orthorhombic Ba₃GeO₄ (space group Pmn2₁, orthorhombic)
functional: the Bethe-Salpeter equation (on r2SCAN's bands)
BSE-calculated electron–hole binding energy of the lowest-lying spin-singlet exciton: 0.662 eV
E(S1) − E(T1): 795.1 meV
oscillator strength of the first bright exciton along its strongest polarization direction: 6.1 per nm³
total oscillator strength f_tot of the first bright exciton: 2.02 per nm³
energy of the first non-dark singlet exciton relative to the lowest singlet: 0.000 meV
splitting between the lowest singlet exciton and the first bright exciton: 0.000 meV

Ga2C4As2N2H16Se7 (space group C2/c)
functional: the Bethe-Salpeter equation (on r2SCAN's bands)
BSE-calculated electron–hole binding energy of the lowest-lying spin-singlet exciton: 0.570 eV
energy of the first non-dark singlet exciton relative to the lowest singlet: 57 meV
E(S1) − E(T1): 237.1 meV

orthorhombic CaNdAlO₄ (space group Cmcm, orthorhombic), gap: G0W0
functional: the Bethe-Salpeter equation (on r2SCAN's bands)
BSE-calculated electron–hole binding energy of the lowest-lying spin-singlet exciton: 0.362 eV
energy of the first non-dark singlet exciton relative to the lowest singlet: 362 meV